{"formula": "dried amorphous SiO2, with strained, exposed Si and 1.4 free OH per nm²", "case": "C atom (in C4F6; bonded to 2 F and C) of reacted hexafluorobutadiene (inserted into a surface Si-O bond), coverage 0.69 per nm²", "xc": "r²SCAN on r²SCAN+rVV10 geometries", "remark": "one small patch, and a learned potential made the glass; the surface is metastable, as it has a lower form; other products may be lower", "Bader charge of C (ground state) [e]": 1.17, "Bader charge of C (with the core hole, counting its charge) [e]": 0.27, "adsorbate's gain of Bader electrons with the core hole (which overstates the charge transfer)": 0.16}
{"formula": "Ru(0001) with a quarter monolayer of atomic oxygen adsorbed at hcp hollows in a (2×2) arrangement", "case": "C atom (bonded to 3 H and C; 2.4 Å above the adsorbate-free surface's top heavy atom) of intact adsorbed Si(OEt)4, coverage 0.99 per nm²", "xc": "r²SCAN on r²SCAN+rVV10 geometries", "Bader charge of C (ground state) [e]": 0.00}
{"formula": "clean Cu(111) surface", "case": "C atom (bonded to 2 H and 2 C; one of 2 alike) of intact adsorbed BuSH, coverage 1.14 per nm²", "xc": "r²SCAN on r²SCAN+rVV10 geometries", "Bader charge of C (ground state) [e]": 0.05, "range of the initial-state C 1s shifts over the like atoms (highest less lowest) [eV]": 0.27}
{"formula": "CoSi2(111) without adsorbates, its outer trilayer consisting of one Co plane between two Si planes", "case": "C atom (bonded to 3 H and C; one of 4 alike) of intact adsorbed Zr(NEtMe)4, coverage 0.91 per nm²", "xc": "r²SCAN on r²SCAN+rVV10 geometries", "Bader charge of C (ground state) [e]": 0.05, "Bader charge of C (with the core hole, counting its charge) [e]": -1.09, "adsorbate's gain of Bader electrons with the core hole (which overstates the charge transfer)": 0.50, "range of the initial-state C 1s shifts over the like atoms (highest less lowest) [eV]": 0.15}
{"formula": "0.25 ML O(fcc)/Ir(111)-(2×2)", "case": "C atom (in C10H9Ru; bonded to 2 C and Ru, and to Ir of the surface) of the adsorbed product of the step RuCp2 → C10H9Ru* + H* (RuCp2 dissociates at a C-H bond of a ring), coverage 0.98 per nm²", "xc": "r²SCAN on r²SCAN+rVV10 geometries", "remark": "the product may have lower forms", "Bader charge of C (ground state) [e]": -0.12, "Bader charge of C (with the core hole, counting its charge) [e]": -1.06, "adsorbate's gain of Bader electrons with the core hole (which overstates the charge transfer)": 0.81}
{"formula": "clean Co(0001) surface", "case": "C atom (bonded to F and 2 C, and to Co of the surface) of intact adsorbed hexafluorobutadiene, coverage 1.19 per nm²", "xc": "r²SCAN on r²SCAN+rVV10 geometries", "Bader charge of C (ground state) [e]": 0.50, "Bader charge of C (with the core hole, counting its charge) [e]": -0.55, "adsorbate's gain of Bader electrons with the core hole (which overstates the charge transfer)": 0.97}
{"formula": "4H-SiC", "sg": "No. 186", "case": "C(i)–B(Si) center, 4H polytype, charge +1, on the Si site with 4 C at 1.88 to 1.89 Å, atom: C with 1 B at 1.46 Å and 2 C at 1.47 to 1.48 Å, part of the defect", "xc": "r2SCAN meta-GGA", "Bader charge of C (ground state) [e]": -0.71}
{"formula": "amorphous Si3N4 with 4.3 NH2 and 4.3 NH per nm²", "case": "C atom (in CO; bonded to O, and to N and Si of the surface) of reacted CO (inserted into a surface Si-N bond), coverage 0.86 per nm²", "xc": "r²SCAN on r²SCAN+rVV10 geometries", "remark": "one small patch, and a learned potential made the glass; the surface is metastable, as it has a lower form; other products may be lower; less sure, as electrons probably drifted into a level that the hole pulls down", "Bader charge of C (with the core hole, counting its charge) [e]": 0.00, "adsorbate's gain of Bader electrons with the core hole (which overstates the charge transfer)": 1.06}
{"formula": "bare (110) face of NiAl", "case": "C atom (bonded to 2 H, C and Al, and to Al of the surface) of intact adsorbed AlEt3, coverage 1.08 per nm²", "xc": "r²SCAN on r²SCAN+rVV10 geometries", "Bader charge of C (ground state) [e]": -0.82, "Bader charge of C (with the core hole, counting its charge) [e]": -1.40, "adsorbate's gain of Bader electrons with the core hole (which overstates the charge transfer)": 0.52}
{"formula": "bixbyite In2O3", "sg": "No. 206", "case": "C(O)–C(O) center, charge +2, atom: C with 1 C at 1.26 Å and 2 In at 2.27 to 2.36 Å, part of the defect", "xc": "r2SCAN meta-GGA", "Bader charge of C (ground state) [e]": -0.60}
{"formula": "bare (110) face of RuAl", "case": "C atom (bonded to H and 2 C) of intact adsorbed aniline, coverage 1.00 per nm²", "xc": "r²SCAN on r²SCAN+rVV10 geometries", "Bader charge of C (ground state) [e]": -0.17, "Bader charge of C (with the core hole, counting its charge) [e]": -1.32, "adsorbate's gain of Bader electrons with the core hole (which overstates the charge transfer)": 0.74}
{"formula": "bare C54-TiSi2(001)", "case": "C atom (bonded to 3 H and C; one of 4 alike) of intact adsorbed SiH2(NEt2)2, coverage 0.64 per nm²", "xc": "r²SCAN on r²SCAN+rVV10 geometries", "remark": "the thin slab distorts; the surface is metastable, as it has a lower form; partly dissociated, with a bond stretched by over 18%", "Bader charge of C (ground state) [e]": 0.03, "Bader charge of C (with the core hole, counting its charge) [e]": -1.10, "adsorbate's gain of Bader electrons with the core hole (which overstates the charge transfer)": 0.49, "range of the initial-state C 1s shifts over the like atoms (highest less lowest) [eV]": 0.13}